Calculated properties

Task: estimate the HSE06+rVV10 on r²SCAN+rVV10 geometries result for an isolated Ni atom on suspended single-layer h-BN containing a hexavacancy whose 6 edge atoms are each passivated by one H (as adsorbed, periodic sheet model with 72 atoms).
Answer: highest filled level relative to the vacuum (on the atom's side) -5.52 eV and lowest empty level relative to the vacuum (on the atom's side) -1.69 eV

Q: What does r²SCAN+rVV10 give for one Fe atom on free-standing monolayer h-BN with a Stone-Wales defect (where it lands from above, in a periodic sheet of 72 atoms) (remark: the atom heals the defect)?
A: The highest filled level relative to the vacuum (on the atom's side) is -4.13 eV and the lowest empty level relative to the vacuum (on the atom's side) is -2.98 eV.

Q: What does HSE06+rVV10 on r²SCAN+rVV10 geometries give for one Mo atom on suspended single-layer 1H-MoS2 with one O substituting for S on the upper side (adsorption from the upper side, 81 sheet atoms per supercell)?
A: The highest filled level relative to the vacuum (on the atom's side) is -5.07 eV and the lowest empty level relative to the vacuum (on the atom's side) is -4.13 eV.

Q: What does r²SCAN+rVV10 give for Sb adatom on a free-standing 1T-PtSe2 monolayer with a nearest-neighbour Se divacancy across the layer, one vacancy in the top and one in the bottom face (as adsorbed, periodic sheet model with 46 atoms)?
A: The highest filled level relative to the vacuum (on the atom's side) is -5.61 eV and the lowest empty level relative to the vacuum (on the atom's side) is -5.32 eV.

Q: What does r²SCAN+rVV10 give for isolated Nb atom on substrate-free 1H-WS2 single layer with two side-by-side through-thickness S divacancies (as adsorbed, periodic sheet model with 77 atoms)?
A: The highest filled level relative to the vacuum (on the atom's side) is -4.94 eV and the lowest empty level relative to the vacuum (on the atom's side) is -4.54 eV.

Task: estimate the r²SCAN+rVV10 result for one Mn adatom on free-standing monolayer h-BN with a tetravacancy (one N and its three neighbours removed) whose 6 rim atoms each hold one H (as adsorbed, periodic sheet model with 74 atoms).
Answer: highest filled level relative to the vacuum (on the atom's side) -4.60 eV and lowest empty level relative to the vacuum (on the atom's side) -2.87 eV

Task: estimate the r²SCAN+rVV10 result for one Pd atom on suspended single-layer 1H-MoSe2 with one O substituting for Se on the upper side (adsorption from the upper side, 81 sheet atoms per supercell).
Answer: highest filled level relative to the vacuum (on the atom's side) -5.29 eV and lowest empty level relative to the vacuum (on the atom's side) -3.96 eV

Q: What does r²SCAN+rVV10 give for h-BN monolayer, free-standing, with a 21.8° tilt grain boundary of 5- and 7-membered rings with like-atom B-B bonds, and one Cd atom (adsorption from the upper side, 96 sheet atoms per supercell) (remark: the cell has a second, opposite boundary)?
A: The highest filled level relative to the vacuum (on the atom's side) is -5.43 eV and the lowest empty level relative to the vacuum (on the atom's side) is -2.31 eV.

Task: estimate the r²SCAN+rVV10 result for single Sn atom on S-deficient freestanding monolayer 1H-WS2, one S atom removed from the top surface (adsorption from the upper side, 80 sheet atoms per supercell).
Answer: highest filled level relative to the vacuum (on the atom's side) -5.44 eV and lowest empty level relative to the vacuum (on the atom's side) -4.82 eV

Task: estimate the r²SCAN+rVV10 result for single W atom on defective monolayer h-BN (free-standing, 4-atom vacancy: one B and its three first neighbours) (as adsorbed, periodic sheet model with 68 atoms).
Answer: highest filled level relative to the vacuum (on the atom's side) -4.06 eV and lowest empty level relative to the vacuum (on the atom's side) -2.84 eV

Task: estimate the HSE06+rVV10 on r²SCAN+rVV10 geometries result for one Ni atom on a free-standing 1H-MoS2 monolayer with a top-bottom S vacancy pair at the closest possible separation (as adsorbed, periodic sheet model with 79 atoms).
Answer: highest filled level relative to the vacuum (on the atom's side) -6.19 eV and lowest empty level relative to the vacuum (on the atom's side) -4.46 eV

Q: What does r²SCAN+rVV10 give for one Al atom on free-standing monolayer 1H-MoTe2 with one Te vacancy in the upper face (where it lands from above, in a periodic sheet of 62 atoms)?
A: The highest filled level relative to the vacuum (on the atom's side) is -5.00 eV and the lowest empty level relative to the vacuum (on the atom's side) is -4.59 eV.